First-principles data

| Formula | Space group | System | Method | Remark | Result |
|---|---|---|---|---|---|
| C14 TaMn2 | - | transition: Néel | r2SCAN disordered spins | - | Néel temperature in the mean-field approximation from disordered local moments 852 K |
| trigonal Tl2MoF6 | P-3m1 | - | the RPA on the spins' coupling (on r2SCAN+U's orbitals) | too small to rank the orders | E_AFM − E_FM (RPA) 0.0 meV per magnetic atom |
| tetragonal Ga2SiTe | I-42d | - | HSE06 | - | calculated minimum direct band gap 1.55 eV |
| monoclinic ThCN | C2/m | - | HSE06 | - | calculated energy gap 2.4 eV |